Formula; Space group; Case; experiment; Functional; Result
B₄C; Cm, monoclinic; -; "B4C (R-3m): shear modulus = 188 GPa (ceramic, hot pressed); B4C (rhombohedral, R-3m): Young's modulus = 441 GPa (293 K)"; r2SCAN+rVV10; "rigidity modulus 212 GPa; Young's modulus E 494 GPa"
AlGaFe; I4mm, tetragonal; -; -; DFT-r2SCAN; "maximum local moment m_max 1.37 μ_B; volume magnetization μ_0M 0.00 T; spin polarization ratio at the Fermi energy (absolute value) 0.00 %; FM stabilisation energy against the most favourable competing order -141 meV per magnetic atom"
Al₂CoO₄ spinel; -; transition: Néel; Néel temperature = 4 K (spinel, neutron diffraction); HSE06 fit to orders, Monte Carlo; T_N from exchange constants fitted to HSE06 energies of spin configurations 7 K
GeV₃O₉; Cc, monoclinic; -; -; r2SCAN+U; theoretical smallest direct gap 0.65 eV